Simulation summary

* ScNbIr2Sb2 (space group Pmn21), holes: r2SCAN+SOC (remark: The undoped crystal's own electrons and holes change the coefficient by 10 μV/K or more up to 10¹⁸ per cm³ at 600 K and up to 10¹⁹ at 900 K, and the second set's often at heavier doping and lower temperature too. Those values, of which some even have their sign reversed, hang on the gap, and on giving electrons and holes the same relaxation time. HSE06 gives these bands a gap of 0.94 eV) Seebeck coefficient (1e+18 cm⁻³ doping, 900 K) -20 μV K⁻¹, Seebeck coefficient (1e+19 cm⁻³ doping, 900 K) 247 μV K⁻¹, Seebeck coefficient (1e+20 cm⁻³ doping, 900 K) 236 μV K⁻¹, Seebeck coefficient (1e+21 cm⁻³ doping, 900 K) 91 μV K⁻¹
* NiTaAs (space group #62), conduction electrons: HSE06+SOC Seebeck coefficient (1e+18 cm⁻³ doping, 900 K) 15 μV K⁻¹, Seebeck coefficient (1e+19 cm⁻³ doping, 900 K) 12 μV K⁻¹, Seebeck coefficient (1e+20 cm⁻³ doping, 900 K) -10 μV K⁻¹, Seebeck coefficient (1e+21 cm⁻³ doping, 900 K) -90 μV K⁻¹
* AgLaBaTeS2 (space group #63), hole carriers: r2SCAN+SOC Seebeck coefficient (1e+18 cm⁻³ doping, 900 K) 651 μV K⁻¹, Seebeck coefficient (1e+19 cm⁻³ doping, 900 K) 453 μV K⁻¹, Seebeck coefficient (1e+20 cm⁻³ doping, 900 K) 256 μV K⁻¹, Seebeck coefficient (1e+21 cm⁻³ doping, 900 K) 85 μV K⁻¹
* tetragonal MoZnSr2O6, conduction electrons: HSE06+SOC Seebeck coefficient (1e+18 cm⁻³ doping, 900 K) -808 μV K⁻¹, Seebeck coefficient (1e+19 cm⁻³ doping, 900 K) -610 μV K⁻¹, Seebeck coefficient (1e+20 cm⁻³ doping, 900 K) -412 μV K⁻¹, Seebeck coefficient (1e+21 cm⁻³ doping, 900 K) -220 μV K⁻¹
* Sr3TeSe2 (space group #164), hole carriers: HSE06+SOC Seebeck coefficient (1e+18 cm⁻³ doping, 900 K) 594 μV K⁻¹, Seebeck coefficient (1e+19 cm⁻³ doping, 900 K) 397 μV K⁻¹, Seebeck coefficient (1e+20 cm⁻³ doping, 900 K) 211 μV K⁻¹, Seebeck coefficient (1e+21 cm⁻³ doping, 900 K) 84 μV K⁻¹
* AlScSr2O5 (space group #46), hole carriers: HSE06+SOC Seebeck coefficient (1e+18 cm⁻³ doping, 900 K) 739 μV K⁻¹, Seebeck coefficient (1e+19 cm⁻³ doping, 900 K) 541 μV K⁻¹, Seebeck coefficient (1e+20 cm⁻³ doping, 900 K) 344 μV K⁻¹, Seebeck coefficient (1e+21 cm⁻³ doping, 900 K) 153 μV K⁻¹
* MgCaBaSb2 (space group #36), hole carriers: r2SCAN+SOC (remark: The undoped crystal's own electrons and holes change the coefficient by 10 μV/K or more up to 10¹⁸ per cm³ at 600 K and up to 10¹⁹ at 900 K, and the second set's often at heavier doping and lower temperature too. Those values hang on the gap, and on giving electrons and holes the same relaxation time. r2SCAN usually makes a gap too narrow. HSE06 gives these bands a gap of 0.64 eV) Seebeck coefficient (1e+18 cm⁻³ doping, 900 K) 56 μV K⁻¹, Seebeck coefficient (1e+19 cm⁻³ doping, 900 K) 306 μV K⁻¹, Seebeck coefficient (1e+20 cm⁻³ doping, 900 K) 170 μV K⁻¹, Seebeck coefficient (1e+21 cm⁻³ doping, 900 K) 66 μV K⁻¹
* Cu2SiS3 (space group #36), hole carriers: r2SCAN+SOC Seebeck coefficient (1e+18 cm⁻³ doping, 900 K) 716 μV K⁻¹, Seebeck coefficient (1e+19 cm⁻³ doping, 900 K) 519 μV K⁻¹, Seebeck coefficient (1e+20 cm⁻³ doping, 900 K) 325 μV K⁻¹, Seebeck coefficient (1e+21 cm⁻³ doping, 900 K) 162 μV K⁻¹
* copper gallium telluride (space group #156), conduction electrons: r2SCAN+SOC (remark: The undoped crystal's own electrons and holes change the coefficient by 10 μV/K or more up to 10²⁰ per cm³ at 300 K, up to 10²¹ at 600 K and up to 10²¹ at 900 K, and the second set's often at heavier doping and lower temperature too. Those values hang on the overlap, and on giving electrons and holes the same relaxation time. r2SCAN can close a real gap) Seebeck coefficient (1e+18 cm⁻³ doping, 900 K) -80 μV K⁻¹, Seebeck coefficient (1e+19 cm⁻³ doping, 900 K) -81 μV K⁻¹, Seebeck coefficient (1e+20 cm⁻³ doping, 900 K) -89 μV K⁻¹, Seebeck coefficient (1e+21 cm⁻³ doping, 900 K) -105 μV K⁻¹
* Nb2O5 (space group C2), holes: HSE06+SOC Seebeck coefficient (1e+18 cm⁻³ doping, 900 K) 724 μV K⁻¹, Seebeck coefficient (1e+19 cm⁻³ doping, 900 K) 526 μV K⁻¹, Seebeck coefficient (1e+20 cm⁻³ doping, 900 K) 332 μV K⁻¹, Seebeck coefficient (1e+21 cm⁻³ doping, 900 K) 164 μV K⁻¹
* Zn2Ti3O8 (space group C2/m), electrons: HSE06+SOC Seebeck coefficient (1e+18 cm⁻³ doping, 900 K) -730 μV K⁻¹, Seebeck coefficient (1e+19 cm⁻³ doping, 900 K) -532 μV K⁻¹, Seebeck coefficient (1e+20 cm⁻³ doping, 900 K) -336 μV K⁻¹, Seebeck coefficient (1e+21 cm⁻³ doping, 900 K) -163 μV K⁻¹
* GaAgSeS (space group #24), conduction electrons: r2SCAN+SOC Seebeck coefficient (1e+18 cm⁻³ doping, 900 K) -397 μV K⁻¹, Seebeck coefficient (1e+19 cm⁻³ doping, 900 K) -210 μV K⁻¹, Seebeck coefficient (1e+20 cm⁻³ doping, 900 K) -75 μV K⁻¹
* cadmium borohydride (space group #102), conduction electrons: r2SCAN+SOC Seebeck coefficient (1e+18 cm⁻³ doping, 900 K) -551 μV K⁻¹, Seebeck coefficient (1e+19 cm⁻³ doping, 900 K) -355 μV K⁻¹, Seebeck coefficient (1e+20 cm⁻³ doping, 900 K) -182 μV K⁻¹
* Sc2SiS (space group #166), conduction electrons: HSE06+SOC Seebeck coefficient (1e+18 cm⁻³ doping, 900 K) -12 μV K⁻¹, Seebeck coefficient (1e+19 cm⁻³ doping, 900 K) -12 μV K⁻¹, Seebeck coefficient (1e+20 cm⁻³ doping, 900 K) -13 μV K⁻¹, Seebeck coefficient (1e+21 cm⁻³ doping, 900 K) -16 μV K⁻¹
* half-Heusler BiNiDy, hole carriers: DFT-HSE06 Seebeck coefficient (1e+18 cm⁻³ doping, 900 K) 44 μV K⁻¹, Seebeck coefficient (1e+19 cm⁻³ doping, 900 K) 102 μV K⁻¹, Seebeck coefficient (1e+20 cm⁻³ doping, 900 K) 177 μV K⁻¹, Seebeck coefficient (1e+21 cm⁻³ doping, 900 K) 64 μV K⁻¹
* Zn2Sn2SbP3 (space group C2), holes: HSE06+SOC Seebeck coefficient (1e+18 cm⁻³ doping, 900 K) 598 μV K⁻¹, Seebeck coefficient (1e+19 cm⁻³ doping, 900 K) 408 μV K⁻¹, Seebeck coefficient (1e+20 cm⁻³ doping, 900 K) 232 μV K⁻¹, Seebeck coefficient (1e+21 cm⁻³ doping, 900 K) 104 μV K⁻¹
* Ge4Se3S (space group #2), conduction electrons: r2SCAN+SOC (remark: The undoped crystal's own electrons and holes change the coefficient by 10 μV/K or more up to 10¹⁸ per cm³ at 900 K, and the second set's often at heavier doping and lower temperature too. Those values hang on the gap, and on giving electrons and holes the same relaxation time. r2SCAN usually makes a gap too narrow. HSE06 gives these bands a gap of 1.43 eV) Seebeck coefficient (1e+18 cm⁻³ doping, 900 K) -665 μV K⁻¹, Seebeck coefficient (1e+19 cm⁻³ doping, 900 K) -483 μV K⁻¹, Seebeck coefficient (1e+20 cm⁻³ doping, 900 K) -290 μV K⁻¹, Seebeck coefficient (1e+21 cm⁻³ doping, 900 K) -114 μV K⁻¹
* defect chalcopyrite cadmium indium telluride, conduction electrons: HSE06+SOC Seebeck coefficient (1e+18 cm⁻³ doping, 900 K) -441 μV K⁻¹, Seebeck coefficient (1e+19 cm⁻³ doping, 900 K) -261 μV K⁻¹, Seebeck coefficient (1e+20 cm⁻³ doping, 900 K) -163 μV K⁻¹
* CdBeSi2P4 (space group #82), conduction electrons: HSE06+SOC Seebeck coefficient (1e+18 cm⁻³ doping, 900 K) -668 μV K⁻¹, Seebeck coefficient (1e+19 cm⁻³ doping, 900 K) -470 μV K⁻¹, Seebeck coefficient (1e+20 cm⁻³ doping, 900 K) -277 μV K⁻¹, Seebeck coefficient (1e+21 cm⁻³ doping, 900 K) -115 μV K⁻¹
* Hf3TiO8 (space group I-42m), holes: r2SCAN+SOC Seebeck coefficient (1e+18 cm⁻³ doping, 900 K) 851 μV K⁻¹, Seebeck coefficient (1e+19 cm⁻³ doping, 900 K) 653 μV K⁻¹, Seebeck coefficient (1e+20 cm⁻³ doping, 900 K) 455 μV K⁻¹, Seebeck coefficient (1e+21 cm⁻³ doping, 900 K) 261 μV K⁻¹
* cubic double perovskite lead magnesium tungstate, hole carriers: r2SCAN+SOC Seebeck coefficient (1e+18 cm⁻³ doping, 900 K) 734 μV K⁻¹, Seebeck coefficient (1e+19 cm⁻³ doping, 900 K) 537 μV K⁻¹, Seebeck coefficient (1e+20 cm⁻³ doping, 900 K) 345 μV K⁻¹, Seebeck coefficient (1e+21 cm⁻³ doping, 900 K) 194 μV K⁻¹
* IrYGe2 (space group #71), hole carriers: HSE06+SOC Seebeck coefficient (1e+18 cm⁻³ doping, 900 K) -12 μV K⁻¹, Seebeck coefficient (1e+19 cm⁻³ doping, 900 K) -12 μV K⁻¹, Seebeck coefficient (1e+20 cm⁻³ doping, 900 K) -12 μV K⁻¹, Seebeck coefficient (1e+21 cm⁻³ doping, 900 K) -10 μV K⁻¹
* InGa3N4 (space group P3m1), holes: HSE06+SOC Seebeck coefficient (1e+18 cm⁻³ doping, 900 K) 720 μV K⁻¹, Seebeck coefficient (1e+19 cm⁻³ doping, 900 K) 522 μV K⁻¹, Seebeck coefficient (1e+20 cm⁻³ doping, 900 K) 323 μV K⁻¹, Seebeck coefficient (1e+21 cm⁻³ doping, 900 K) 128 μV K⁻¹
* SnKSb (space group #186), hole carriers: r2SCAN+SOC (remark: The undoped crystal's own electrons and holes change the coefficient by 10 μV/K or more up to 10¹⁸ per cm³ at 600 K and up to 10¹⁹ at 900 K, and the second set's often at heavier doping and lower temperature too. Those values, of which some even have their sign reversed, hang on the gap, and on giving electrons and holes the same relaxation time. r2SCAN usually makes a gap too narrow. HSE06 gives these bands a gap of 0.64 eV) Seebeck coefficient (1e+18 cm⁻³ doping, 900 K) -66 μV K⁻¹, Seebeck coefficient (1e+19 cm⁻³ doping, 900 K) 236 μV K⁻¹, Seebeck coefficient (1e+20 cm⁻³ doping, 900 K) 163 μV K⁻¹
* KSbO2 (space group C2/c), electrons: r2SCAN+SOC Seebeck coefficient (1e+18 cm⁻³ doping, 900 K) -582 μV K⁻¹, Seebeck coefficient (1e+19 cm⁻³ doping, 900 K) -385 μV K⁻¹, Seebeck coefficient (1e+20 cm⁻³ doping, 900 K) -196 μV K⁻¹, Seebeck coefficient (1e+21 cm⁻³ doping, 900 K) -61 μV K⁻¹
* Ba2MgGa2P4 (space group C2/m), holes: r2SCAN+SOC (remark: The undoped crystal's own electrons and holes change the coefficient by 10 μV/K or more up to 10¹⁹ per cm³ at 600 K and up to 10²⁰ at 900 K, and the second set's often at heavier doping and lower temperature too. Those values, of which some even have their sign reversed, hang on the gap, and on giving electrons and holes the same relaxation time. r2SCAN usually makes a gap too narrow. HSE06 gives these bands a gap of 0.91 eV) Seebeck coefficient (1e+18 cm⁻³ doping, 900 K) -49 μV K⁻¹, Seebeck coefficient (1e+19 cm⁻³ doping, 900 K) 127 μV K⁻¹, Seebeck coefficient (1e+20 cm⁻³ doping, 900 K) 316 μV K⁻¹, Seebeck coefficient (1e+21 cm⁻³ doping, 900 K) 139 μV K⁻¹
* FeMg2Na2H8 (space group #55), hole carriers: r2SCAN+SOC (remark: The holes are so heavy that they may hop rather than move in bands, which the calculation assumes) Seebeck coefficient (1e+18 cm⁻³ doping, 900 K) 907 μV K⁻¹, Seebeck coefficient (1e+19 cm⁻³ doping, 900 K) 708 μV K⁻¹, Seebeck coefficient (1e+20 cm⁻³ doping, 900 K) 510 μV K⁻¹, Seebeck coefficient (1e+21 cm⁻³ doping, 900 K) 314 μV K⁻¹
* CaSr3Se4 (space group #123), conduction electrons: r2SCAN+SOC Seebeck coefficient (1e+18 cm⁻³ doping, 900 K) -634 μV K⁻¹, Seebeck coefficient (1e+19 cm⁻³ doping, 900 K) -436 μV K⁻¹, Seebeck coefficient (1e+20 cm⁻³ doping, 900 K) -243 μV K⁻¹, Seebeck coefficient (1e+21 cm⁻³ doping, 900 K) -82 μV K⁻¹
* RbVO2(SeO4)·3H2O (space group P21), electrons: r2SCAN+SOC Seebeck coefficient (1e+18 cm⁻³ doping, 900 K) -798 μV K⁻¹, Seebeck coefficient (1e+19 cm⁻³ doping, 900 K) -599 μV K⁻¹, Seebeck coefficient (1e+20 cm⁻³ doping, 900 K) -400 μV K⁻¹, Seebeck coefficient (1e+21 cm⁻³ doping, 900 K) -196 μV K⁻¹
* sodium trithiocarbonate (space group #15), conduction electrons: HSE06+SOC Seebeck coefficient (1e+18 cm⁻³ doping, 900 K) -685 μV K⁻¹, Seebeck coefficient (1e+19 cm⁻³ doping, 900 K) -487 μV K⁻¹, Seebeck coefficient (1e+20 cm⁻³ doping, 900 K) -291 μV K⁻¹, Seebeck coefficient (1e+21 cm⁻³ doping, 900 K) -112 μV K⁻¹
* BaGeTeO6 (space group #149), conduction electrons: HSE06+SOC Seebeck coefficient (1e+18 cm⁻³ doping, 900 K) -546 μV K⁻¹, Seebeck coefficient (1e+19 cm⁻³ doping, 900 K) -349 μV K⁻¹, Seebeck coefficient (1e+20 cm⁻³ doping, 900 K) -166 μV K⁻¹
* CdHg2Te3 (space group #9), conduction electrons: HSE06+SOC Seebeck coefficient (1e+18 cm⁻³ doping, 900 K) -118 μV K⁻¹, Seebeck coefficient (1e+19 cm⁻³ doping, 900 K) -103 μV K⁻¹